Q: What does ωB97M-V/SMD//B3LYP-D4 with no outer waters give for [Sr(C10H12N2O8)(H2O)3]2- (solvent: water) (tricapped trigonal prismatic, singlet, ligand bound by 2 amine N and 4 carboxyl O; ligand, in any protonation state: ethylenediaminetetraacetate)?
A: The intrinsic atomic orbital partial charge on strontium is 1.75 e, the intrinsic atomic orbital charge on the ethylenediaminetetraacetate ligand is -3.72 e, the mean IAO fragment charge per aquo ligand is -0.01 e and the IAO charge on the most positive H is 0.422 e.

Q: What does ωB97M-V without VV10//ωB97X-D3(BJ) give for gaseous S(OtBu)2 (name: bis(tert-butoxo)sulfur) (remark: not checked against measurements)?
A: The mean static electronic polarizability ⟨α⟩ is 19.4 Å^3.

Q: What does HSE06 give for a Si_Hf-V_O pair in monoclinic hafnium oxide (O site surrounded by 3 Hf atoms averaging 2.08 Å away, m_tot(q = +1) = 1 μB, m_tot(q = 0) = 0 μB, q = 0 not in its ground-state configuration) (remark: one charge is never the lowest (negative U))?
A: The (+/0) defect level above the top of the valence band is 4.54 eV and the (+/0) defect level below the bottom of the conduction band is 1.18 eV.

Task: estimate the binary-encounter-Bethe (BEB) theory on G0W0 levels//ωB97X-D3(BJ) result for gaseous Si2F6 (name: hexafluorodisilane) (remark: this method missed its lab check).
Answer: total electron-impact ionization cross section at the peak 10.9 Å²

Task: estimate the r2SCAN on HSE06 geometries result for a Cl_O-N_O pair in baddeleyite (zirconia) (charge +1, spin 1/2, on the O site with 3 Zr at a mean 2.09 Å and the O site with 3 Zr at a mean 2.09 Å, about C1 symmetry, nucleus: O with 3 Zr at 2.04 to 2.22 Å, 2.77 Å from the atom with the most spin) (remark: this charge is never the stable one; in a test radical the isotropic part was over 25% off the all-electron value).
Answer: isotropic ¹⁷O HFCC -12.1 MHz and anisotropic ¹⁷O hyperfine coupling constant b (A∥ = a + 2b) -6.02 MHz

Task: estimate the rev-vdW-DF2 result for the band of the rock of CH3 bonded to N (mixed with the antisymmetric deformation of CH3 bonded to N; the highest in wavenumber of 3 such; 3 modes per cell) at the reacting site after the step Mg-O-H* + Hf(NMe2)4 → Mg-O-Hf(NMe2)3* + HNMe2 (earlier: MgCp2 binds at O-H and loses Cp as CpH, then H2O replaces the grafted group's Cp with OH, releasing CpH) on α-cristobalite SiO2(101) with a single-silanol density of 4.9 nm⁻² (in-plane cell area of 1.6 nm²) (remark: such values missed their lab check in r2SCAN+rVV10; the product may have lower forms).
Answer: intensity-weighted band center in the harmonic approximation 1236 cm^-1

Task: estimate the r2SCAN molecular dynamics result for the recoil ejection of Mo from the surface of initially bare Mo(110), then modified (added N: 4.8 per nm²) (kick along the outward normal to the Mo atom, which has 10 Mo-Mo and 2 Mo-N bonds to the surface and lies 0.94 Å below the highest atom, 0.84 nm² cell at 0 K) (remark: not checked against measurements).
Answer: residual outward E_k of escaped Mo (est., E_recoil = 10.45 eV) 0.18 eV, residual outward E_k of escaped Mo (est., E_recoil = 11.03 eV) 1.11 eV and residual outward E_k of escaped Mo (est., E_recoil = 12.3 eV) 3.02 eV

Q: What does B3LYP-D4/C-PCM give for the first transition state in the aqueous cleavage of the Si-O bond of SiH(SiH3)2-OH (a cluster model of silicon) by acid hydrolysis with H3O⁺ (3 further explicit waters, etchant at 1 mol/L, associative path; at this point: Si-O forms and H transfer)?
A: The internuclear distance of the scissile Si–O bond to the leaving group is 1.807 Å, the magnitude of the imaginary frequency ν‡ is 400 cm^-1, the length of the partially formed Si-O bond is 2.386 Å and the entering group–reaction centre–leaving group angle is 168 °.

Task: estimate the r2SCAN+rVV10 result for the point defect Er_Mo in 2H-molybdenum ditelluride [P63/mmc] (remark: the spin is unsure).
Answer: N_unpaired (excluding 4f, q = 0) 1, N_unpaired (excluding 4f, q = -1) 2, N_unpaired (excluding 4f, q = -2) 1 and N_unpaired (excluding 4f, q = -3) 0.0

Task: estimate the r2SCAN result for Sb diffusion via vacancies in intermetallic ScAl [Pm-3m] (substitutional on the Sc site, paired with V_Sc).
Answer: net Bader charge of the Sb atom in the transition state -1.73 e, Sb magnetic moment at the saddle point 0 μB, saddle-point relaxation volume 1.1 Å^3, shortest Sb-Sc interatomic distance at the saddle point 2.75 Å and shortest Sb-Al interatomic distance at the saddle point 3.06 Å

Q: What does PBEsol give for the band of the antisymmetric N-H stretch of weakly hydrogen-bonded NH2 bonded to Hf and Si (one mode per cell) at the reacting site before the step N-Hf(NH2)(NEtMe)2* + NH3 → N-Hf(NH2)2(NEtMe)* + HNEtMe (earlier: Hf(NEtMe)4 binds at N-H and loses NEtMe as HNEtMe, then NH3 replaces the grafted group's NEtMe with NH2, releasing HNEtMe) on β-Si3N4(0001) surface terminated with 6.0 NH2 and 6.0 NH per nm² (in-plane cell area of 1.5 nm²) (remark: not checked against measurements)?
A: The I_IR per cell (E ⊥ surface) is 0.3 km/mol.

Q: What does LAK on r2SCAN geometries give for an In atom (bonded to 6 O; 3.70 Å from the defect) at an O vacancy holding one H (charge +1; as H on metal; the missing O was bonded to 1 In, 1 Ga and 2 Zn; nearest metals Ga at 1.9 Å, Zn at 2.3 Å, In at 2.5 Å, Zn at 2.6 Å and Ga at 3.2 Å) in amorphous In-Ga-Zn oxide (In:Ga:Zn = 3:2:1) (remark: such values missed their lab check, which had only other elements; a learned potential made the glass; includes a lasting rearrangement of the glass)?
A: The C_Q (e²qQ/h) of ¹¹⁵In is 288 MHz.